Computed values

crystal	space group	system	theory	remark	isotropic part of the ¹¹⁵In hyperfine interaction [MHz]	axial hyperfine parameter b for indium-115 (with A∥ = a + 2b) [MHz]
bixbyite In2O3	Ia-3	Ga on In's site next to Mg on In's site, charge 0, spin 1/2, on the In site with 6 O at a mean 2.18 Å and the In site with 6 O at a mean 2.19 Å, about C1 symmetry, nucleus: In with 6 O at 2.18 to 2.20 Å, 3.78 Å from the atom with the most spin	PBEsol on HSE06 geometries	a lower, rearranged state exists; the isotropic part lacks core polarization	-36.5	-0.75
InP	-	As substituting for In (As(In)), charge +1, spin 1/2, about Td symmetry, nucleus: In with 4 P at 2.56 Å, 4.97 Å from the atom with the most spin, mean of 12 alike	HSE06 hybrid DFT	the isotropic part lacks core polarization	-3.92	-0.12